CsCoF5 (space group P4/m) by r2SCAN+U → theoretical density 3.97 g/cm3, energy relative to the most stable decomposition products 62 meV/atom
MnNbBr6 (space group C2), double counting: following, kelvin: 600 by PBEsol+DMFT at 600 K → share of the density of states projected onto magnetic ions at the poorer edge of that gap 0.0 %
Tl2Cd3Te4 (space group Ibam) by r2SCAN+rVV10 → magnetization M 0.00 μB/atom
Ca2Sc3Ge2Si3 (space group Cmcm) by PBE → formation energy per atom -0.70 eV per atom
K2Ni2F9 (space group P3m1) by r2SCAN+U → formation energy per atom -2.13 eV per atom
monoclinic GaTe (space group C2/m) by PBE → magnetization M 0.00 μB/atom
Lu3UN4 (space group I4/mmm) by r2SCAN → bulk modulus B0 180 GPa
C6H3N2Cl (space group P1) by r2SCAN+D4 → magnetization M 0.00 μB/atom
KIr4Ge2 (space group Cmmm) by r2SCAN → magnetization M 0.00 μB/atom
BeInI4 (space group P222) by r2SCAN+rVV10 → V/N 40.5 Å³ per atom
RbLiAgCl3 (space group Cc) by HSE06 → computed electronic band gap 4.49 eV
Na3Al2F9 (space group R-3m) by r2SCAN → theoretical density 3.15 g/cm3, energy relative to the most stable decomposition products 68 meV/atom, energy of cohesion 4.78 eV per atom
C3O3N3Cl3 (space group Cmcm) by r2SCAN+D4 → magnetization M 0.00 μB/atom
NbReO4Cl4 (space group Cm) by r2SCAN+rVV10 → V/N 20.4 Å³ per atom
K2NiCoCl6 (space group P2_1/c) by r2SCAN+U+rVV10 → computed electronic band gap 2.89 eV
CsFeP (space group P4/nmm) by PBE → magnetization M 0.06 μB/atom